Computed values

With r2SCANh, we obtain for In2GaN3 (space group Cmc21) a theoretical minimum direct band gap of 1.28 eV, a ρ of 6.80 g/cm^3 and an E_hull (compound itself excluded from the hull) of 13 meV/atom. Calculations on Y2AgGaO5 (space group P31m) with DFT-HSE06 yield a theoretical minimum direct band gap of 3.84 eV.